{"formula": "surface reaction HCHO(ads) → CH2(ads) + O(ads) on the Mo/N-terminated (001) plane of β-Mo2N", "xc": "harmonic transition-state theory on rev-vdW-DF2", "remark": "this method missed its lab check on barriers", "log10 of the forward rate constant in s⁻¹ at 200 °C": 2.5, "log10 of the forward rate constant in s⁻¹ at 300 °C": 4.4, "log10 of the forward rate constant in s⁻¹ at 400 °C": 5.8, "base-10 logarithm of the per-site reverse rate constant in s⁻¹ at 300 °C and unit coverages": -1.1, "log10 of the reaction probability per gas-surface collision at 300 °C": 0.0}
{"formula": "orthorhombic Bi4Ba3Li4", "sg": "Immm", "case": "r2SCAN-optimized geometry with lattice parameters a < b < c", "xc": "HSE06 + Boltzmann transport with a constant mean free path", "remark": "the same calculation in r2SCAN missed its lab check; without dispersion, so weakly bound layers or chains may lie too far apart; its Fermi surface is small, so slight doping could change this greatly; so anisotropic that a polycrystal's value can lie far from the mean; numerically unsure, as it hardly conducts in one direction", "ordinary low-field Hall coefficient RH for B ∥ a at 295 K (negative for electrons) [×10⁻¹⁰ m³/C]": 96.7, "low-field Hall coefficient R0 for H ∥ b at T = 295 K [×10⁻¹⁰ m³/C]": 300, "295 K low-field ordinary Hall coefficient (B along c, electrons negative, holes positive) [×10⁻¹⁰ m³/C]": -5.52, "orientation-averaged normal Hall coefficient at 295 K (low field, negative for n-type conduction) [×10⁻¹⁰ m³/C]": 130}
{"formula": "reaction MoCp2Cl* → MoCp2* + Cl* on Mo(110)", "xc": "RPBE//rev-vdW-DF2", "remark": "this method puts whole depositions too far uphill", "energy of reaction with all species adsorbed separately [eV]": -0.73}
{"formula": "amorphous In-Ga oxide (In:Ga = 2:1)", "case": "O atom (bonded to 3 In and 1 Ga; 3.86 Å from the defect) (the lower in coupling of 2 such) at interstitial H (charge -1; as a hydroxyl; nearest metals Ga at 2.3 Å, In at 2.6 Å, Ga at 2.7 Å, In at 3.0 Å and Ga at 3.5 Å)", "xc": "HSE06 on r2SCAN geometries", "remark": "such values missed their lab check; a learned potential made the glass; it may ionize in a larger cell; metals trap two of the electrons, and in HSE06 such forms are almost never as stable as charge +1; includes a lasting rearrangement of the glass", "electric quadrupole coupling constant C_Q of the O-17 nucleus [MHz]": -2.21}
{"formula": "cubic W", "sg": "Im-3m", "case": "freestanding 2.92 nm (110) film, conduction along [001] at 300 K, 13 atomic planes thick", "xc": "RPBE on rescaled r2SCAN geometries", "remark": "not checked against measurements", "width-normalized ballistic conductance at ΔEF = -0.2 eV [G₀/nm]": 35.1, "width-normalized ballistic conductance at ΔEF = -0.1 eV [G₀/nm]": 35.2, "width-normalized ballistic conductance at ΔEF = +0.1 eV [G₀/nm]": 40.4, "width-normalized ballistic conductance at ΔEF = +0.2 eV [G₀/nm]": 43.8}
{"formula": "Zn-Ti co-doped wurtzite GaN with 16.7% Zn and 16.7% Ti on the cation sites", "case": "(0001)-oriented film at -2% biaxial strain, single Ga32Zn8Ti8N48 special quasirandom structure, monodomain", "xc": "DFT (LDA)", "remark": "not checked against measurements", "elastic stiffness C11 [GPa]": 339, "elastic stiffness C12 [GPa]": 166, "elastic stiffness C13 [GPa]": 130, "elastic stiffness C33 [GPa]": 372, "elastic stiffness C44 [GPa]": 72}
{"formula": "gaseous Nb(NtBu)(OH)2", "case": "name: (tert-butylimido)dihydroxoniobium", "xc": "ωB97X-D3(BJ)", "R_Nb–N [Å]": 1.747, "distance from the niobium centre to a ligand oxygen atom [Å]": 1.918, "N-Nb-O bond angle [deg]": 116, "O–Nb–O interatomic angle [deg]": 125}
{"formula": "the gas-phase dissociative electron attachment e⁻ + GeCl2(thf) → GeCl2⁻ + THF", "case": "thf: tetrahydrofuran", "xc": "ωB97M-V//ωB97X-D3(BJ)", "remark": "not checked against measurements", "thermochemical threshold at 0 K [eV]": -0.60}
{"formula": "hydroxylated monoclinic ZrO2(-111) with 4.5 bridging OH nm⁻²", "case": "reaction O-H* + HfCl4 → O-HfCl3* + HCl at a full inhibitor layer of bis(dimethylamino)dimethylsilane (bound by SiMe2(NMe2)2 + H* → SiC4H12N* + C2H7N; 2.3 per nm²), 1.33 nm² periodic slab model", "xc": "HSE06-D3(BJ)//r2SCAN+rVV10", "remark": "not checked against measurements; a higher saddle may lie on the way; from a constrained structure, not a true saddle; the reference layer relaxed to a lower form; the true top may be higher", "ΔETS (vs. separated reactants) [eV]": 2.12, "activation barrier from the adsorbed state [eV]": 2.60, "ETS(inhibited) − ETS(uninhibited), each at its best site [eV]": 4.93}
{"formula": "gas-phase reaction Se(OEt)2 → Se(OH)(OEt) + C2H4", "xc": "transition-state theory on r2SCAN-D4//PBE0-D3(BJ)", "remark": "not checked against measurements", "log10 k_uni (s⁻¹) in the high-pressure limit at 200 °C": -9.9, "log10 k_uni (s⁻¹) in the high-pressure limit at 300 °C": -5.7, "log10 k_uni (s⁻¹) in the high-pressure limit at 400 °C": -2.7}
{"formula": "α-PdCl2(110) surface", "case": "reaction Pd* + 2 Cl* → Pd vacancy + PdCl2(g) at a top Pd atom (originally bonded to 4 Cl), in-plane supercell area: 1.55 nm2", "xc": "RPBE//r2SCAN+rVV10", "remark": "not checked against measurements; another spin state is close in energy", "energy cost of releasing the etch product from the surface into the gas phase [eV]": 2.37}
{"formula": "AlN (wurtzite), Hf content 18.8% of cation sites, compensating cation vacancies 6.25% of cation sites", "case": "zero stress, one Al36Hf9N48 special quasirandom structure (SQS)", "xc": "DFT-HSE06", "remark": "this method missed its lab check", "theoretical band gap Eg (counting any defect levels) [eV]": 3.75}
{"formula": "electron-impact dissociative attachment of SnFBr2 gas forming SnFBr and Br⁻", "xc": "ωB97M-V//ωB97X-D3(BJ)", "remark": "not checked against measurements", "thermochemical threshold at 0 K [eV]": -2.02}
{"formula": "gas-phase abstraction from RhCl(CO)2 by SiCl3 to form Rh(CO)2 and SiCl4", "xc": "r2SCAN-D4//ωB97X-D3(BJ)", "remark": "the same calculation in ωB97M-V missed its lab check on transition metals' reaction enthalpies", "enthalpy change of the reaction at 298 K [kJ mol⁻¹]": -46.4}
{"formula": "perovskite SrTiO3 supercell of 4 formula units with 1 Ti replaced by Mg and another 2 by Ta", "case": "most favorable arrangement found, cell and ions relaxed, space group P-1, referred to pseudo-cubic axes a ≤ b ≤ c", "xc": "PBEsol on r2SCAN+rVV10 geometries", "remark": "this method missed its lab check; its symmetry isn't settled", "ε∞,aa": 4.96, "optical dielectric constant along the b axis": 4.96, "optical dielectric constant along the c axis": 5.04}
{"formula": "amorphous indium gallium zinc oxide with an atomic ratio of In:Ga:Zn = 1:3:6", "case": "Zn atom (bonded to 4 O; 3.46 Å from the defect) at an O vacancy holding two H (charge +2; as one H on metal and a hydroxyl; the missing O was bonded to 1 Ga and 3 Zn; nearest metals Ga at 1.7 Å, Zn at 2.0 Å, Zn at 2.1 Å, Zn at 2.4 Å and Ga at 3.3 Å)", "xc": "HSE06 on r2SCAN geometries", "remark": "such values missed their lab check; a learned potential made the glass; includes a lasting rearrangement of the glass", "⁶⁷Zn C_Q [MHz]": 18.7}
{"formula": "amorphous In2O3 (a-In2O3)", "case": "O atom (bonded to 4 In; 2.95 Å from the defect) at interstitial H (charge -1; as a hydroxyl; nearest metals In at 2.6 Å, In at 2.7 Å, In at 3.0 Å, In at 3.1 Å and In at 3.2 Å)", "xc": "DFT-r2SCAN", "remark": "such values missed their lab check; a learned potential made the glass; it may ionize in a larger cell; metals trap two of the electrons, and in HSE06 such forms are almost never as stable as charge +1; includes a lasting rearrangement of the glass", "electric quadrupole coupling constant C_Q of the O-17 nucleus [MHz]": -1.06, "EFG asymmetry parameter η": 0.86}
{"formula": "isolated Li⁰–Na⁰ atom pair", "case": "pair energy minus the sum of the isolated-atom energies, lowest state found", "xc": "scalar-relativistic r2SCAN", "remark": "not checked against measurements", "interaction energy at a separation of 2 Å [eV]": 0.316, "interaction energy at a separation of 2.2 Å [eV]": -0.125, "interaction energy at a separation of 2.4 Å [eV]": -0.417}
{"formula": "the gas-phase reaction TiCl3(StBu) → TiCl3(SH) + Me2C=CH2", "xc": "PBE0-D3(BJ)", "remark": "not checked against measurements", "reaction enthalpy ΔHr at T = 298 K [kJ mol⁻¹]": 91.8, "reaction entropy at 298 K and 1 bar [J/(mol K)]": 190}
{"formula": "regular Si-Si bond with added H near the interface of Si4O5N2 on Si(001)", "case": "Si side of interface 1, d = 1.0 Å", "xc": "TASK", "remark": "one site in one model; one charge is only metastable; the defect moves or rebonds away from this site; the same calculation in HSE06 missed its lab check", "Et − Ev (0/-1), Si [eV]": 1.03}
{"formula": "amorphous InGaZnO4 of low density (5.53 g/cm³)", "case": "Ga atom (bonded to 4 O at 1.85 to 1.92 Å), defect-free, quenched sample 2", "xc": "r2SCAN with semicore states", "remark": "such values missed their lab check; a learned potential made the glass", "C_Q (e²qQ/h) of ⁷¹Ga [MHz]": -15.5}
{"formula": "aluminum vacancy defect on the (210)-oriented surface of CsCl-type NiAl terminated by Al atoms", "case": "unreconstructed surface, lowest-energy termination", "xc": "DFT-PBEsol", "remark": "the same calculation in r2SCAN missed its lab check on pure metals' adatoms", "Em∥, migration barrier in the [001] direction [eV]": 1.03, "sum of formation and migration energies for diffusion along [001], stoichiometric composition at 300 °C [eV]": 1.54, "Em (⊥ [001]) [eV]": 2.27, "activation energy for diffusion perpendicular to [001] (formation + migration), stoichiometric crystal at 300 °C [eV]": 2.77}
{"formula": "cell of 16 MgO formula units in the NaCl structure with 1 Be substituting for Mg", "case": "film orientation: (001), biaxial strain: +1%, space group: Cm, No. 8", "xc": "DFT-PBEsol", "remark": "not checked against measurements", "strain-induced energy change ΔE from the zero-stress state [meV per formula unit]": 3.2, "average in-plane stress σ_avg (> 0 for tension) [GPa]": 2.7}
{"formula": "amorphous SiO2 with a methylated surface, used as a model of SiOCH, having 2.8 Si-CH3 and 1.4 OH per square nanometer", "case": "tetrakis(dimethylamido)hafnium adsorbed on a full inhibitor layer of acetic acid (bound by AcOH + OH* → C2H3O2* + H2O; 0.7 per nm²), 1.45 nm² periodic slab model", "xc": "transition-state theory on optB88-vdW//r2SCAN+rVV10", "remark": "not checked against measurements; one patch of a glass that a learned potential made; the slab may have a lower form; with estimated vibrations", "Arrhenius parameter Ea of molecular desorption at 250 °C [eV]": 0.98, "log10(k_des/s⁻¹) for molecular desorption at 150 °C": 7.4, "log10(k_des/s⁻¹) for molecular desorption at 250 °C": 9.7, "log10(k_des/s⁻¹) for molecular desorption at 350 °C": 11.2}
{"formula": "the Si vacancy on Si/Ta-terminated C40 TaSi2(11-20)", "case": "ideal cut, lowest-energy termination", "xc": "PBEsol + transition-state theory with r2SCAN vibrations", "remark": "the same calculation in r2SCAN missed its lab check on pure metals' adatoms; its lowest form is Si vacancy plus Si on Ta's site plus Ta on Si's site; this ideal face wouldn't be stable in equilibrium", "log10 of the in-plane defect diffusivity perpendicular to [001] in cm²/s at 300 °C": -15.0, "log10 of the surface diffusion coefficient for mass transport times layer thickness, δD_s in cm³/s, at 100 °C across [001] for the stoichiometric crystal": -47.8, "log10 of the surface diffusion coefficient for mass transport times layer thickness, δD_s in cm³/s, at 300 °C across [001] for the stoichiometric crystal": -34.2, "log10 of the surface diffusion coefficient for mass transport times layer thickness, δD_s in cm³/s, at 400 °C across [001] for the stoichiometric crystal": -30.4}
{"formula": "C on Si's site near the interface of nitrided SiO2 on 4H-SiC(11-20)", "case": "2.3 Å into the 4H-SiC from interface 2, at a site bonded to 3 C + 1 N", "xc": "TASK", "remark": "one site in one model; the same calculation in HSE06 missed its lab check", "Et − Ev (0/-1), 4H-SiC [eV]": 2.90}
{"formula": "polar orthorhombic (Pca21) ZrO2 with Gd on 6.25% of the cation sites and compensating vacancies on 1.56% of the O sites", "case": "stress-free, one quasi-random Zr30Gd2O63 cell, lowest unconstrained path found for polarization reversal in 32 formula units", "xc": "DFT (LDA)", "remark": "not checked against measurements", "polarization switching barrier [meV per formula unit]": 13.9}
{"formula": "alpha-Al2O3", "sg": "R-3c", "case": "C on O's site, charge +1, spin 1/2, about C1 symmetry, nucleus: Al with 6 O at 1.83 to 1.97 Å, 2.92 Å from the atom with the most spin", "xc": "PBEsol on HSE06 geometries", "remark": "this charge is never the stable one; the isotropic part lacks core polarization", "isotropic ²⁷Al HFCC [MHz]": 18.9, "b(²⁷Al) = (A∥ − A_iso)/2 [MHz]": 1.66}
{"formula": "the gas-phase protolysis IrCp(CO)2 + HCOOH → Ir(HCOO)(CO)2 + CpH", "xc": "ωB97M-V//ωB97X-D3(BJ)", "Eckart transmission coefficient for the highest-energy transition state at 100 °C": 4.9, "Eckart transmission coefficient for the highest-energy transition state at 200 °C": 2.6, "Eckart transmission coefficient for the highest-energy transition state at 300 °C": 1.9, "Eckart transmission coefficient for the highest-energy transition state at 400 °C": 1.6}
{"formula": "Al_W defect in a free-standing 2H-WS2 monolayer", "xc": "rev-vdW-DF2", "remark": "a lower bound, as the guest's own compounds aren't counted; not checked against measurements", "E_form of the neutral defect, W-rich, Al reference: fcc bulk [eV]": 3.10, "E_form of the neutral defect, S-rich, Al reference: fcc bulk [eV]": 0.61}
{"formula": "gas-phase reaction of Ni(CO)3 with SiH2Cl2 giving the oxidative-addition product NiH(SiHCl2)(CO)3", "xc": "PBE0-D3(BJ)//ωB97X-D3(BJ)", "remark": "the same calculation in ωB97M-V missed its lab check on transition metals' reaction enthalpies; the bond is only partly broken in the product", "enthalpy change of the reaction at 298 K [kJ mol⁻¹]": -28.3}
{"formula": "aqueous [Ru(HO2)2(H2O)4]⁺", "case": "octahedral, doublet, ligand bound by 2 O, protonated at O ×2; ligand, in any protonation state: peroxide", "xc": "B3LYP-D4/C-PCM with no outer waters", "highest harmonic frequency [cm⁻¹]": 3807}